DFT results

According to LC-ωPBE-D3(BJ)/SMD//B3LYP-D4, the Si-O bond-breaking step in wet etching of SiO2 (modeled by the SiF3-OSiH3 cluster) by liquid water (competing associative path, not the lowest found, 4 extra explicit waters, pure water) (remark: this method missed its lab check) has a Gibbs free energy barrier at 25 °C (largest rise from the reactants or any preceding minimum) of 38.0 kJ mol⁻¹.
At the r²SCAN ΔSCF level, an O atom (neighbours Ga at 1.82 Å (which has 4 O), Ga at 1.87 Å (4 O), Ga at 2.00 Å (4 O); 2.47 Å from the defect) at an O vacancy holding one H (charge -1; as H on metal; the missing O was bonded to 1 In, 2 Ga and 1 Zn; nearest metals In at 1.6 Å, Ga at 2.0 Å, Ga at 2.1 Å, Zn at 2.7 Å and Ga at 3.5 Å) in amorphous indium gallium zinc oxide with an atomic ratio of In:Ga:Zn = 2:3:1 (remark: not checked against measurements; a learned potential made the glass; it may ionize in a larger cell; metals trap two of the electrons, and in HSE06 such forms are almost never as stable as charge +1; without the cell's charged background, about 0.2 eV higher per unit of positive charge) shows a ΔEB(O 1s) with respect to the pristine-film O average of 0.34 eV.
At the PBE0-D3(BJ) on r²SCAN+rVV10 geometries level, the reaction Zn-O + NH3 → Zn-NH2 + H-O of one molecule with one Zn-O bond in a-ZnSnO3 (at one 1.92 Å bond of the attacked ZnO4 unit, selected for low transition-state energy, the leaving O bound to 2 Zn and 1 Sn at 123° and 125° from the bond) (remark: not checked against measurements; a learned potential made the glass; other bonds change too; the search is unsure in glasses with a metal) shows a reactant complex energy with respect to the isolated molecule and the empty glass of 0.19 eV.
According to r²SCAN on HSE06 geometries, S_O in rutile tin(IV) oxide (charge +1, spin 1/2, about C2v symmetry, nucleus: O with 3 Sn at 2.06 to 2.08 Å, 2.98 Å from the atom with the most spin, mean of 4 alike) (remark: this charge is never the stable one; in a test radical the isotropic part was over 25% off the all-electron value) has an isotropic ¹⁷O HFCC of -7.28 MHz and a ¹⁷O anisotropic hfi parameter (A∥ − a)/2 of -6.48 MHz.
At the r2SCAN meta-GGA level, a Zn atom (bonded to 4 O; 3.32 Å from the defect) at an O vacancy holding one H (charge -1; as H on metal; the missing O was bonded to 1 Ga and 3 Zn; nearest metals Zn at 1.3 Å, Ga at 1.7 Å, Zn at 2.0 Å, Zn at 2.1 Å and Zn at 3.2 Å) in amorphous gallium zinc oxide with an atomic Ga:Zn ratio of 1:2 (remark: not checked against measurements; a learned potential made the glass; it may ionize in a larger cell; metals trap two of the electrons, and in HSE06 such forms are almost never as stable as charge +1; without the cell's charged background, about 0.2 eV higher per unit of positive charge; with the core hole its sign may differ) shows an initial-state Zn 1s core-level binding energy shift relative to the Zn average in the defect-free film of 0.05 eV and a Zn 1s binding energy shift in the initial-state approximation, relative to the same atom without the defect of -0.09 eV.
At the r²SCAN+rVV10 level, a shorted FeCAP made of (111)-oriented Pca21 Hf0.5Zr0.5O2 and Ru(0001) electrodes (6 cation planes thick, ordered alloy, hcp Ru strained to fit the film, abrupt single-domain model, polarization counted from cubic fluorite, with Mg in place of all the outermost cations and 1 O removed for each outermost cation at its top interface, polarized away from the top interface, at the interface that the polarization points toward) (remark: not checked against measurements) shows an area-normalised count of contacts from film oxygen to electrode ruthenium of 6.6 per nm², a closest O(film)···Ru(electrode) contact of 2.04 Å, a ⟨d⟩ of O(film)–Ru(electrode) contacts of 2.09 Å, an area-normalised count of contacts from film zirconium to electrode ruthenium of 17.7 per nm², a closest Zr(film)···Ru(electrode) contact of 3.00 Å and a ⟨d⟩ of Zr(film)–Ru(electrode) contacts of 3.43 Å.
According to RPBE//rev-vdW-DF2, the reaction Rh(C2H4)2(acac)* → Rh(C2H4)(acac)* + C2H4* on Rh(211) precovered with 5.6 CH3 per nm² (1.78 nm² cell, acac: acetylacetonate) (remark: DFT didn't follow the whole path; the reactant is unbound in this method, so this means little) has an energy barrier for the surface reaction from the adsorbed initial state of 0.45 eV.
At the HSE06-D3(BJ) on r²SCAN+rVV10 geometries level, a bilayer of ZrSSe (S-Zr-Se from the bottom) on PtSe2 in AbC BcA stacking (sites lettered from the bottom, anions in capitals, strained to a common lattice) (remark: not checked against measurements) shows an electrostatic potential of the top vacuum region relative to the bottom one of -79.4 mV.
According to rev-vdW-DF2, the band of the rock of CH3 bonded to Si (mixed with the antisymmetric Si-C stretch of CH3 bonded to Si; the 2nd highest in wavenumber of 3 such; 2 modes per cell) at the reacting site after the step SiMe3(NMe2) → SiMe3* + NMe2* on W(110)-(2×1)-O with O in threefold hollows at half-monolayer coverage (cell area 1.1 nm²) (remark: not checked against measurements; the product may have lower forms) has an absolute IR intensity A per cell (E-field perpendicular to the surface) of 2.5 km/mol.
According to PBEsol on HSE06 geometries, Mg on Hf's site next to W on Hf's site in monoclinic HfO2 (P21/c) (charge +1, spin 1/2, about C1 symmetry, nucleus: Mg with 7 O at 2.01 to 2.41 Å, part of the defect, 2.16 Å from the atom with the most spin) (remark: this charge is never the stable one) has a CQ(²⁵Mg) of 4.51 MHz and a Voronoi spin population of the atom of -0.003 electrons.
At the HSE06 hybrid DFT level, the F_i–P_N pair in hexagonal gallium mononitride (M_tot = 1 μ_B at q = 0, M_tot = 0 μ_B at q = -1) (remark: one charge is never the lowest (negative U); such barriers missed their lab check, and real ones can be far lower) shows an Eb,n (classical, CC diagram, q = 0 before capture) of 0.21 eV, an Eb (Marcus), electron capture, q = 0 of 0.41 eV and a Marcus activation energy for hole capture by the defect in charge state -1 of 0.04 eV.
At the r²SCAN molecular dynamics level, the recoil ejection of AlF from the surface of initially clean Al(111) with 10.9 F atoms added per nm² (outward-normal kick to AlF (4× Al-F surface bonds, Al at −1.55 Å relative to the highest atom), 0.83 nm² cell area, 0 K, one trajectory, 8.323 eV recoil, fragment comprising the kicked atoms and ligands that remained bound to them, less any that dissociated) shows a normal kinetic energy of the departing fragment at 9.01 fs of 6.57 eV, a normal kinetic energy of the departing fragment at 21.26 fs of 3.25 eV, a normal kinetic energy of the departing fragment at 36.84 fs of 1.57 eV, a normal kinetic energy of the departing fragment at 59.1 fs of 0.88 eV, a normal kinetic energy of the departing fragment at 86.66 fs of 0.64 eV and a normal kinetic energy of the departing fragment at 119.35 fs of 0.84 eV.